First-principles data

- orthorhombic BaGe₆N₈ in Imm2: r2SCAN free path beyond which half of the heat is carried at 300 K by the Boltzmann equation in r2SCAN 81.9 nm, mean lattice thermal conductivity with one isotope of each element at 300 K by the Boltzmann equation in r2SCAN 10.69 W/(m K), share of the heat-carrying phonons' scattering that is by four-phonon collisions at 300 K by the Boltzmann equation in r2SCAN 9.3 %
- tetragonal In₂CuAsS₂ in I4̄m2: r2SCAN free path beyond which half of the heat is carried at 300 K by the Boltzmann equation in r2SCAN 112.6 nm, share of the heat-carrying phonons' scattering that is by four-phonon collisions at 300 K by the Boltzmann equation in r2SCAN 18.9 %